Simulation summary

compound; case; functional; remark; log10 of the rate of crossing the barrier in s⁻¹ (from the gas at 1 Torr, per free site, 25 °C); log10 of the rate of crossing the barrier in s⁻¹ (from the gas at 1 Torr, per free site, 250 °C); log10 of the rate of crossing the barrier in s⁻¹ (from the gas at 1 Torr, per free site, 600 °C); log10 of the rate constant of crossing the barrier in s⁻¹ (from the adsorbed state, 25 °C); log10 of the rate constant of crossing the barrier in s⁻¹ (from the adsorbed state, 250 °C); log10 of the rate constant of crossing the barrier in s⁻¹ (from the adsorbed state, 600 °C)
amorphous SiO₂ surface with a coverage of 4.1 OH/nm²; "etch step (*O)2SiF2 + SF4(g) → (*O)SiF3 + *OSF3 (SF4 breaking the Si-O back bond; once the site has reacted with 1 HF), attack on the 1.61 Å bond of the Si with pre-reaction bonds to F (1.57, 1.58 Å) and O (1.59, 1.61 Å), in a cell of 1.45 nm²"; transition-state theory on HSE06-D3(BJ)//r2SCAN+rVV10 with a CCSD(T) cluster correction; "r2SCAN+rVV10 missed its lab check on barriers; a higher saddle may lie on the way; a lower path may exist; one patch of a glass that a learned potential made; one site of one small amorphous model; the surface is metastable, as it has a lower form"; -4.9; -2.6; -1.2; -2.6; 3.3; 6.4